Simulation summary

Crystal & Symmetry & Method & Shear modulus [GPa] & Young's modulus [GPa] & Poisson ratio & Density [g/cm³] & Hydrostatic bulk modulus [GPa] & Universal anisotropy index \\
\hline
HfZrC (hafnium zirconium carbide) & C2/m & r2SCAN & 47.4 & 127 & 0.34 & 9.19 & 133 & 24 \\
Ag6SbF12 & R-3 & r2SCAN & 4.4 & 12.9 & 0.45 & 5.51 & 45.5 & 2.2 \\
La-Sc-Au compound LaScAu$_{2}$ & P4/mmm & r2SCAN & 31.6 & 85.0 & 0.34 & 10.6 & 89.3 & 0.28 \\
Sr$_{2}$MnZrS$_{5}$ (strontium manganese zirconium sulfide) & Cmc2$_{1}$ & r2SCAN & 26.1 & 65.4 & 0.25 & 3.81 & 42.2 & 0.74 \\